DFT results

According to DFT-PBE, a Ta-for-Nb substitution (Ta_Nb) in C15 NbCr2 (1 in 8) has an energy of substitution of -0.25 eV.

According to DFT-PBEsol, a Nb-for-Zr substitution (Nb_Zr) in Sr2ZrTiO6 (I4/m) (1 in 4) has an energy of substitution of 1.94 eV.

According to DFT-r2SCAN, Al substituting for Zn (site 3 of 3) in Mg2Zn3O5 (Cm) (1 in 9) has an energy of substitution of -2.45 eV.

At the SevenNet-l3i5 (machine-learned potential) level, a S-for-C substitution (S_C) (next to 3 Nb and 3 Ti) in Ti3NbAl2C2 (P3m1) (1 in 8) shows an energy of substitution of 0.19 eV.

According to DFT-PBE, S substituting for N (next to 6 Zr) in Zr2NbN3 (P-3m1) (1 in 12) has an energy of substitution of 2.37 eV.

According to PET-OMat-S+D3(BJ) (machine-learned potential), an As-for-S substitution (As_S) (next to 3 Hf) in ordered Hf0.5Zr0.5S2 (P-3m1) (under +1.5% of biaxial strain in the (0001) plane, 1 in 16) has an energy of substitution of 2.96 eV.

According to rev-vdW-DF2, Sr substituting for Th in ThSc3As4 (Pm-3m) (1 in 4) (remark: doubtful: it includes the strain energy of another functional's geometry) has an energy of substitution of 0.80 eV.

At the DFT-PBE level, a Ba-for-Y substitution (Ba_Y) in LaYAl2O6 (R32) (1 in 4) shows an energy of substitution of 4.20 eV.